Simulation summary

1. zinc-blende mercuric sulfide, (110) surface, 4.2 Å slab: GGA-PBEsol E_vac − E_CBM 4.31 eV
2. tetragonal Al5AsP4 (I-4), (100) surface, 8.8 Å slab: HSE E_vac − E_CBM 4.46 eV
3. ferroelectric LN, (11-20) surface, 10.3 Å slab: GGA-PBEsol E_vac − E_CBM 3.86 eV; vs measured: LiNbO3 (R3c): electron affinity = 1.5 eV
4. monoclinic HfSSe (P2/m), 2D sheet, 2-layer slab: PBE0@PBE E_vac − E_CBM 4.59 eV